First-principles data

When V4AgGaC2 (P-6m2) is calculated with WC (remark: doubtful: it includes the strain energy of another functional's geometry), the ΔHf is -0.46 eV per atom.
We ran HSE on a neutral missing selenium atom (v_Se) (site 7 of 8) in TiSn2PtSe8 (P1) (24-atom host supercell) and found that its electronic DOS in a window of about ±0.4 eV centered on the Fermi energy is 0.204 states/eV per atom.
We ran r2SCAN+D3(BJ) on Pb substituting for In (site 1 of 4) in In4Ga4Se7Te (Pm) (12.5% Pb) and found that its unit cell dimension a is 6.852 Å, its b lattice parameter is 3.943 Å, its unit-cell parameter c is 16.68 Å, its average distance from the dopant site to its 4 nearest neighbors is 2.809 Å and its ΔV/V (per-atom volumes) is 1.144 %.
We ran GGA-PBEsol on the (100) surface plane of Cs2GeCl4Br2 (I4/mmm) (t_film = 11.1 Å) and found that its calculated band-gap energy is 1.65 eV.
When the (110) surface plane of Ir4Al (I4/m) (t_film = 8.5 Å) is calculated with LDA (remark: doubtful: it includes the strain energy of another functional's geometry), the γ_surf is 3.47 J m⁻².
When VOBr2 (Immm) is calculated with r2SCAN+rVV10, the average volume per atom is 20.8 A^3/atom.
We ran vdW-DF2 on aluminum substituting for cadmium (Al_Cd) in CdHg2SeTe2 (I-4m2) (1-in-5 replacement) (remark: doubtful: it includes the strain energy of another functional's geometry) and found that its substitution energy is -0.41 eV.
When a neutral magnesium antisite on the rhodium site (Mg_Rh) in CaMg8Rh4 (C2/m) (26-atom host supercell) is calculated with optB88-vdW, the electronic DOS in a window of about ±0.4 eV centered on the Fermi energy is 0.468 states/eV per atom.
When the (010) surface of Ru3GaAl2 (Cmmm) (12.6 Å film) is calculated with LDA (remark: doubtful: it includes the strain energy of another functional's geometry), the γ_surf is 2.71 J m⁻².
When the (11-20) surface plane of LuScO2 (R-3m) (t_film = 5.2 Å) is calculated with HSE (remark: doubtful: the gap is so narrow that the bands may be crossed or inverted), the calculated direct band gap is 0.352 eV.
We ran r2SCAN+SOC on the (10-10) surface plane of MgCuSb (P63mc) (t_film = 15.0 Å) and found that its electronic DOS in a window of about ±0.2 eV centered on the Fermi energy is 0.155 states/eV per atom.
We ran MS-PBEl on lutetium substituting for scandium (Lu_Sc) in SrSc2O4 (strontium scandate) (Cmcm) (1-in-12 replacement) and found that its calculated width of the largest electronic gap close to EF is 3.254 eV and its calculated ε(lowest unoccupied) − ε(highest occupied) is 3.254 eV.
When the (100) surface plane of Sr2ZnNAs (P21/m) (t_film = 19.5 Å) is calculated with HSE12s, the calculated band-gap energy is 1.09 eV.
We ran r2SCAN+D3(BJ) on SrBi2Al2O7 (R32) and found that its calculated width of the largest electronic gap close to EF is 3.845 eV and its calculated ε(lowest unoccupied) − ε(highest occupied) is 3.845 eV.
We ran GGA-PBEsol on In2AlGaNAs3 (Aem2) and found that its average volume per atom is 21.7 A^3/atom.
We ran HISS on a two-dimensional crystal of SnGeSTe (Pm) (1 monolayer) (remark: doubtful) and found that its electron affinity (EA) is 4.19 eV.